Computed values

1. parallel bilayer of MgCl2 on H-MoTe2 in AbA CaB stacking, stacking listed bottom to top, anions in uppercase, layers strained to a common in-plane lattice constant: r2SCAN+rVV10 (remark: not checked against measurements) energy change on going from AbA BcA to this stacking 7.27 meV per unit cell, interlayer spacing d (between the facing atomic planes) 3.506 Å, potential step ΔV (upper minus lower vacuum) 161.8 mV, interlayer shear mode (SM) frequency for rigid layers 14.1 cm-1, rigid-layer breathing mode frequency 32.7 cm-1, electron transfer from the bottom layer to the top layer -3.65 ×10¹² cm⁻²